At the DFT (PBEsol) level, substitutional tin on the antimony site (Sn_Sb) in B3 AlSb (charge -1) shows a Sn–Al distance to the 4 nearest Al neighbors of 2.62 Å and a spring constant along the Sn–Al axis for each of the 4 nearest Al atoms of 6.0 eV/Å².
At the r2SCAN meta-GGA level, substitutional tin on the phosphorus site (Sn_P) in cubic AlP (charge -1) shows a Sn–Al distance to the 4 nearest Al neighbors of 2.53 Å and a spring constant along the Sn–Al axis for each of the 4 nearest Al atoms of 8.0 eV/Å².